spinel CoRh2S4, (110)-oriented surface by r2SCAN+rVV10 → surface formation energy 1.41 J/m^2
Sc2B2S in #187, (10-11)-oriented surface by DFT (r2SCAN) → surface formation energy 1.65 J/m^2
MgNi3Rh3P4 in P-6m2, (11-22) surface, no spin by DFT (r2SCAN) → surface formation energy 1.32 J/m^2
La3Ni3Si7 in Amm2, (100) surface, no spin by DFT (r2SCAN) → surface formation energy 1.36 J/m^2
Sc6Os6Ge3SiB2 in #174, (0001)-oriented surface by DFT (r2SCAN) → surface formation energy 2.22 J/m^2
LiCu2Sn in #225, (221)-oriented surface by DFT (r2SCAN) → surface formation energy 0.90 J/m^2
In2TeO6 in P321, (01-11) surface by DFT (r2SCAN) (remark: may be polar) → surface formation energy 1.27 J/m^2
Td-molybdenum(IV) telluride, (001)-oriented surface by r2SCAN+rVV10 → surface formation energy 0.18 J/m^2
Ta6MnFe17Ga8 in I4mm, (100) surface by DFT (r2SCAN) → surface formation energy 2.15 J/m^2
Li3BO in #71, (012)-oriented surface by DFT (r2SCAN) (remark: perhaps lowered by a distortion) → surface formation energy 0.47 J/m^2
Ir2InP in #59, (102)-oriented surface by DFT (r2SCAN) → surface formation energy 1.42 J/m^2
Ag2InAlTe4 in #82, (211)-oriented surface by r2SCAN+rVV10 → surface formation energy 0.51 J/m^2